AlCuW (Imma)
functional: PET-OMAD-S (machine-learned potential)
atomic volume: 13 Å³ per atom

Sr2ZrPt3Sb4 (P-4m2), +1.2% biaxial strain in the (001) plane
functional: DFT (PBEsol)
density of states within about 0.2 eV of the Fermi energy: 0.446 states/eV per atom
strain energy: 2.060 meV atom⁻¹
mean in-plane stress σ_∥ (positive = tensile): 1.169 GPa

CuYO3 (R-3c), +1.6% biaxial (0001) strain at constant perpendicular cell length
functional: DFT (PBEsol)
density of states within about 0.2 eV of the Fermi energy: 0.265 states/eV per atom
strain energy: 6.788 meV atom⁻¹
mean in-plane stress σ_∥ (positive = tensile): 7.047 GPa

CuS2C2O6F6 (P-1), -1.5% strain along [010], no Poisson relaxation
functional: rev-vdW-DF2
maximum atom-resolved spin moment: 0.659 μB
strain energy: 0.825 meV atom⁻¹
uniaxial tensile stress (negative in compression): -0.573 GPa